First-principles data

The reaction Ru(tmm)(CO)3 → C7H5O3Ru* + H* (by C-H scission; Ru(tmm)(CO)3 = tricarbonyl(trimethylenemethane)ruthenium) at a full inhibitor layer of butylamine (bound by BuNH2 → C4H10N* + ½ H2; 2.5 per nm²) on bare Ru(0001) surface (supercell area of 1.57 nm²) was studied in r2SCAN+rVV10 (remark: the inhibitors move aside, over an unknown barrier), where its reacting C···H separation at the transition state equals 1.57 Å, its reacting H···Ru separation at the transition state equals 1.64 Å and its reacting C···Ru separation at the transition state equals 2.30 Å. The reaction Hf(OtBu)4 → C16H35HfO4* + H* (by C-H scission; Hf(OtBu)4 = tetrakis(tert-butoxo)hafnium) at a full inhibitor layer of butanal (bound by butanal → C4H7O* + ½ H2; 4.0 per nm²) on bare W(110) surface (supercell area of 1.48 nm²) was studied in r2SCAN+rVV10, where its reacting C···H separation at the transition state equals 1.68 Å, its reacting H···W separation at the transition state equals 1.84 Å and its reacting C···W separation at the transition state equals 2.38 Å. The reaction Hf(NMe2)4 → C8H23HfN4* + H* (by C-H scission; Hf(NMe2)4 = tetrakis(dimethylamido)hafnium) at a full inhibitor layer of methanesulfonic acid (bound by MeSO3H → CH3SO3* + ½ H2; 5.4 per nm²) on bare Cu(111) (1.48 nm² cell) was studied in r2SCAN+rVV10 (remark: an inhibitor lifts off the surface, over an unknown barrier; an unconfirmed saddle; includes a rearrangement of the surface; the inhibitors move aside, over an unknown barrier; the reference layer relaxed to a lower form), where its reacting C···H separation at the transition state equals 1.50 Å, its reacting H···Cu separation at the transition state equals 1.82 Å and its reacting C···Cu separation at the transition state equals 3.38 Å. Within r2SCAN+rVV10, the reaction Hf(NMe2)4 → C8H23HfN4* + H* (by C-H scission; Hf(NMe2)4 = tetrakis(dimethylamido)hafnium) at a full inhibitor layer of (dimethylamino)trimethylsilane (bound by SiMe3(NMe2) → SiC5H14N* + ½ H2; 2.0 per nm²), less one molecule per cell, on bare Mo(110) (1.54 nm² cell) is found to have a reacting C···H separation at the transition state of 1.42 Å, a reacting H···Mo separation at the transition state of 1.85 Å and a reacting C···Mo separation at the transition state of 2.44 Å.